{"compound": "magnesium zinc oxide (MgZnO2)", "space_group": "C2/m", "method": "HSE06", "computed electronic band gap [eV]": 4.04, "lab value": "Mg0.5Zn0.5O (alloy): band gap = 4.5 eV (film)"}
{"compound": "intermetallic LaTi6Rh3", "space_group": "Cmcm", "method": "r2SCAN", "computed electronic band gap [eV]": 0.00}
{"compound": "BaInGeH", "space_group": "P3m1", "method": "HSE06", "computed electronic band gap [eV]": 0.86}
{"compound": "Sc2SeS2", "space_group": "C2/m", "method": "r²SCAN+D4", "computed electronic band gap [eV]": 0.90}
{"compound": "rhenium gallium silicide (ReGaSi)", "space_group": "P4/nmm", "method": "r2SCAN", "computed electronic band gap [eV]": 0.33}
{"compound": "indium tungsten oxide (In6WO12)", "space_group": "R-3", "method": "HSE06", "computed electronic band gap [eV]": 3.70}
{"compound": "rubidium thallium tantalum oxide (RbTlTa2O6)", "space_group": "Imma", "method": "HSE06", "computed electronic band gap [eV]": 2.20}
{"compound": "intermetallic BaY2In3", "space_group": "P4/mmm", "method": "PBE", "computed electronic band gap [eV]": 0.00}
{"compound": "CuBSeS", "space_group": "Pna21", "method": "HSE06", "computed electronic band gap [eV]": 2.78}
{"compound": "lanthanum zinc platinum oxide (La2ZnPtO6)", "space_group": "R-3", "method": "HSE06", "computed electronic band gap [eV]": 3.45}
{"compound": "strontium tin selenide (Sr3Sn4Se7)", "space_group": "C2", "method": "HSE06", "computed electronic band gap [eV]": 1.24}
{"compound": "Sr2LaCu4", "space_group": "R-3m", "method": "r2SCAN", "computed electronic band gap [eV]": 0.00}